Calculated properties

DFT (r2SCAN) gives a (0001)-oriented surface of Fe7Ni2 (P-3m1, #164) (14.6 Å film) a WF of 3.65 eV.
rVV10 gives a sheet of Hf2NbTe6 (C2/m, #12) (1 layer) a WF of 4.78 eV.